Simulation summary

Within DFT-r2SCAN, AcIrZn in P63/mmc is found to have a wavelength at the reflectance minimum of 440 nm and a reflectance at the dip of 52 %.

Sc6GeTe2Se3 in C2/m was studied in DFT-r2SCAN, where its wavelength at the reflectance minimum equals 390 nm and its reflectance at the dip equals 27 %.